Formula	Symmetry	Functional	Result
AlPtTa2	P4mm, tetragonal	r2SCAN	states at Fermi level with spin-orbit coupling 0.42 per eV per atom; cohesive energy with spin-orbit coupling 6.46 eV/atom
CuZr2Sb	P21/m, monoclinic	r2SCAN	states at Fermi level with spin-orbit coupling 0.71 per eV per atom
Al24Pt9Er4	P-1, triclinic	r2SCAN	states at Fermi level with spin-orbit coupling 0.17 per eV per atom
GaNi3Te2	P63/mmc, hexagonal	r²SCAN+rVV10	states at Fermi level with spin-orbit coupling 0.62 per eV per atom
YbSe4Br6	P-1, triclinic	r²SCAN+rVV10	states at Fermi level with spin-orbit coupling 0.52 per eV per atom
SnZnBa	P63/mmc, hexagonal	r2SCAN	states at Fermi level with spin-orbit coupling 0.16 per eV per atom
AuAg2Ba8N	P2/m, monoclinic	r2SCAN	states at Fermi level with spin-orbit coupling 0.76 per eV per atom
CuTa4B	P4/mcc, tetragonal	r2SCAN	states at Fermi level with spin-orbit coupling 0.55 per eV per atom; cohesive energy with spin-orbit coupling 6.99 eV/atom
Sn4PdIr3Mg2	P-4m2, tetragonal	r2SCAN	states at Fermi level with spin-orbit coupling 0.40 per eV per atom
NpPtNi2O8	Cmmm, orthorhombic	r²SCAN+U	states at Fermi level with spin-orbit coupling 0.42 per eV per atom
Er2Pd2Pb	P4/mbm	r2SCAN	states at Fermi level with spin-orbit coupling 0.53 per eV per atom
Nb3Ta7	P21/m, monoclinic	r2SCAN	states at Fermi level with spin-orbit coupling 1.26 per eV per atom; cohesive energy with spin-orbit coupling 7.17 eV/atom
PdAuTe4	C2/m	r²SCAN+rVV10	states at Fermi level with spin-orbit coupling 0.42 per eV per atom
Ti2FeIr9	P4/mmm	r2SCAN	states at Fermi level with spin-orbit coupling 0.77 per eV per atom; cohesive energy with spin-orbit coupling 6.50 eV/atom
anti-ThCr2Si2-type BiHo2O2	-	r2SCAN	states at Fermi level with spin-orbit coupling 0.10 per eV per atom
AgPt4Y	F-43m, cubic	r2SCAN	states at Fermi level with spin-orbit coupling 0.77 per eV per atom